Computed values

formula & symmetry & method & calculated electronic band gap [eV] & measured \\
\hline
K2BrClF2 & Cm & r2SCAN+rVV10 & 3.23 & - \\
Bi2LuS4Cl & C2/m & HSE & 2.47 & - \\
AlTcSi & P4/nmm & HSE & 1.36 & - \\
CaSiI4 & P21/m & HSE & 2.64 & - \\
ordered Cs0.2Na0.2Li0.6Cl & Pmc2_1 & HSE & 6.49 & - \\
CdGaSbSe & R3m & HSE & 0.97 & - \\
Ca2NaSb & R-3m & HSE & 0.00 & - \\
stibnite Sb2S3 & Pnma & DD-r2SCANH with spin-orbit coupling & 1.79 & band gap 1.62 eV \\